r2SCAN+rVV10 gives a surface Ir atom (bonded to 9 Ir, and to C and Al of the adsorbate; 0.2 Å above the adsorbate-free surface's top heavy atom) beside intact adsorbed AlMe2(OiPr) on bare Ir(111) slab (coverage 0.98 × 10¹⁴ cm⁻²) (remark: partly dissociated, with a bond stretched by over 18%) a shortest Ir–Ir bond of 2.70 angstrom, an upper end of the Ir–Ir bond-length range of 2.84 angstrom, a r(Ir_surf–C_ads) of 2.16 angstrom and a r(Ir_surf–Al_ads) of 2.61 angstrom.